Computed values

optB88-vdW//rev-vdW-DF2 run on bond-breaking step CH3OH* → CH2OH* + H* on fluorine-precovered molybdenum (110), 7.1 F nm⁻², 1.12 nm² cell (remark: the same calculation in rev-vdW-DF2 missed its lab check on clean surfaces' barriers; the barrier may be too high, as the path starts above the reactants' lowest state; the layer rearranges into a higher form than its reference, and a lower one may exist) finished: barrier height from the adsorbed reactant to the transition state = 1.13 eV, difference in gas-referenced transition-state energy between the covered and clean surfaces (covered − clean) = 0.25 eV
HSE06 hybrid DFT run on InGaZnO4 (space group P2/m, #10), Zn vacancy, Ga and Zn ordered in rows, charge -1, spin 1/2, about Cs symmetry, nucleus: In with 6 O at 2.13 to 2.21 Å, 2.2 Å from the atom with the most spin (remark: this charge is never the stable one) finished: ¹¹⁵In nuclear quadrupole coupling constant = 147 MHz, quadrupolar asymmetry parameter ηQ = 0.31, spin density integrated over the atom's Voronoi cell = -0.006 electrons, integrated s spin density inside the atomic PAW sphere = -0.005 electrons, p-projected spin magnetization within the atom's PAW sphere = -0.006 electrons, atomic d spin population ρd (PAW sphere) = 0.002 electrons
B2GP-PLYP-D3(BJ)//ωB97X-D3(BJ) run on gaseous Ti(OiPr), name: isopropoxotitanium (remark: not checked against measurements; a ground state's spin is unsure) finished: VIE = 6.19 eV, IP_ad = 5.83 eV, vertical electron affinity EA_v = 0.64 eV, adiabatic electron affinity Eea = 0.72 eV
scalar-relativistic r2SCAN run on neutral Si atom interacting with a neutral Y atom in vacuum, lowest electronic state found, the interaction energy over the bare nuclei's repulsion (remark: not checked against measurements) finished: screening function Φ(R = 0.5 Å) = 0.0701, screening function Φ(R = 0.6 Å) = 0.0472, screening function Φ(R = 0.7 Å) = 0.0336, screening function Φ(R = 0.8 Å) = 0.0251, screening function Φ(R = 0.9 Å) = 0.0191, screening function Φ(R = 1 Å) = 0.0143
transition-state theory on r2SCAN+rVV10 run on Si3N4 with an amorphous structure, reaction Si-N + H2S → Si-SH + H-N of one molecule with one Si-N bond, at one 1.65 Å bond picked as typical, with the attacked Si bonded to 4 N, and the leaving N to 2 Si at an angle of 129° to the bond (remark: not checked against measurements; a learned potential made the glass; other bonds change too; may be several orders of magnitude too high; the highest of 2 saddles; the attacked bond doesn't fully break; the search may have missed a lower form; no tunnelling or back reaction) finished: log10 of the first-order rate constant in s⁻¹ at 25 °C for a molecule adjacent to the bond = 0.8, log10 of the reaction rate per bond in s⁻¹ at 25 °C, in equilibrium with the gas at 1 bar = -78.3
LAK on r2SCAN geometries run on In-Ga-Zn oxide (amorphous, 1:1:2 metal atomic ratio), Ga atom (bonded to 4 O; 3.16 Å from the defect) at interstitial H (charge +1; as a hydroxyl; nearest metals Ga at 2.4 Å, Zn at 2.6 Å, Zn at 2.8 Å, Ga at 2.8 Å and In at 3.0 Å) (remark: such values missed their lab check; a learned potential made the glass) finished: ⁷¹Ga quadrupole coupling constant (C_Q) = -18.3 MHz
r2SCAN meta-GGA run on Cu (space group Fm-3m, #225), substitutional In-Pd pair (both on Cu sites), 108-site supercell, 2.63 Å apart, on lattice sites 2.53 Å apart, sharing 4 host neighbours (remark: this method missed its lab check on indium's pairs in Cu and Ag) finished: pair binding energy (positive when binding is favorable) = 0.088 eV
PBEsol on HSE06 geometries run on baddeleyite-type HfO2, Mg replacing Hf complexed with N replacing O, charge +2, spin 1/2, on the O site with 3 Hf at a mean 2.08 Å, about C1 symmetry, nucleus: Mg with 4 O at 1.93 to 2.02 Å and 1 N at 2.03 Å, part of the defect, 2.03 Å from the atom with the most spin finished: ²⁵Mg quadrupolar coupling constant CQ = 12.4 MHz, spin density integrated over the atom's Voronoi cell = 0.024 electrons